Simulation summary

When the tetragonal Hf$_{3}$Si$_{2}$ (110)/orthorhombic cadmium diphosphide (100) interface is calculated with r2SCAN+rVV10, the shortest interatomic distance across the interface is 2.43 Å and the interfacial dipole shift is 0.24 eV.
We ran DFT-r2SCAN on gallium replacing silicon at the interface between CoSi$_{2}$(110) and Si(110) (0.8×10¹⁴/cm²) (remark: the contact is strongly strained; the reference site may not be converged; an idealized interface; this method failed its lab check) and found that its dopant segregation energy (interface minus Si bulk) is -0.65 eV and its segregation energy from bulk CoSi$_{2}$ is -0.61 eV.
We ran DFT-r2SCAN on VRh$_{3}$ on top of zinc oxide (10$\bar{1}$0) and found that its interface energy per unit area is 1.57 J/m².
When Fm-3m KI(100) on I-42d CuAlS2(103) is calculated with r2SCAN+rVV10, the separation work is 0.43 J/m², the shortest interatomic distance across the interface is 2.64 Å and the interfacial dipole shift is -2.21 eV.